{"compound": "Fe5Co3PdNi intermetallic", "space_group": "P4mm", "method": "HSE06", "calculated band gap [eV]": 0.0}
{"compound": "Sn5SiN8", "space_group": "R-3m", "method": "LDA", "calculated band gap [eV]": 0.7}
{"compound": "Nb3WMo8 intermetallic", "space_group": "Immm", "system": "(0 0 1)-oriented surface, 9.5-Å-thick slab", "method": "PBEsol+DMFT", "calculated band gap [eV]": 0.0}
{"compound": "Fr2HgF2Cl2(1 0 0)", "space_group": "I4/mmm", "system": "12.4-Å-thick slab", "method": "HSE06", "calculated band gap [eV]": 3.5}